compound; space group; method; states at the Fermi level [per eV per atom]
LaScHfIr2; I-4m2; DFT (r2SCAN); 0.72